Q: What does r2SCAN meta-GGA give for HfRuRhGa in F-43m (under biaxial strain of +4.5% in the (001) plane)?
A: The density of states within about 0.2 eV of the Fermi energy is 0.169 states/eV per atom, the avg. Fermi velocity vF is 3.831 10⁵ m/s, the energy relative to the unstrained structure is 68.94 meV atom⁻¹ and the average in-plane stress (σxx + σyy)/2 (tensile > 0) is 15.32 GPa.

Q: What does HSE06 hybrid DFT give for MoTaAlC in P63mc?
A: The density of states within about 0.2 eV of the Fermi energy is 0.323 states/eV per atom.

Q: What does HSE06 hybrid DFT give for Ti2CoIr2CuGa2 in P-4m2?
A: The density of states within about 0.2 eV of the Fermi energy is 0.431 states/eV per atom, the spin polarization near the Fermi level is 34.17 % and the largest atomic spin magnetic moment is 1.749 Bohr magnetons.

Q: What does rMGGAC give for α′-Ag3In in Pm-3m ([110]–[001] shear strain: +5.4%)?
A: The density of states within about 0.2 eV of the Fermi energy is 0.287 states/eV per atom and the avg. Fermi velocity vF is 12.45 10⁵ m/s.

Task: estimate the DFT-LDA result for BaBiAs in P21/m (at the lattice parameters of BaSbAs) (remark: doubtful).
Answer: density of states within about 0.2 eV of the Fermi energy 0.360 states/eV per atom

Task: estimate the rSCAN result for HfTiRu2 in Fm-3m.
Answer: density of states within about 0.2 eV of the Fermi energy 0.193 states/eV per atom

Q: What does MS0 give for LuZrN2 in R-3m?
A: The density of states within about 0.2 eV of the Fermi energy is 0.230 states/eV per atom and the avg. Fermi velocity vF is 8.463 10⁵ m/s.

Q: What does GGA-PBEsol give for CoCu2In2 in P3m1 (at the lattice parameters of CoAu2In2)?
A: The density of states within about 0.2 eV of the Fermi energy is 0.906 states/eV per atom, the spin polarization near the Fermi level is -49.22 % and the largest atomic spin magnetic moment is 1.061 Bohr magnetons.

Q: What does MS-PBEl give for MgYLa2O in P4/mmm?
A: The density of states within about 0.2 eV of the Fermi energy is 0.859 states/eV per atom.

Task: estimate the r2SCAN+SOC result for Zn2ScPd2 in C2/m (at the lattice parameters of Mg2ScPd2).
Answer: density of states within about 0.2 eV of the Fermi energy 0.486 states/eV per atom

Q: What does r2SCAN meta-GGA give for PtPdAg4 in Pmmm?
A: The density of states within about 0.2 eV of the Fermi energy is 0.273 states/eV per atom.

Q: What does HSE06 hybrid DFT give for SnSi3 in P-6m2 (at the lattice parameters of GeSi3)?
A: The density of states within about 0.2 eV of the Fermi energy is 0.089 states/eV per atom.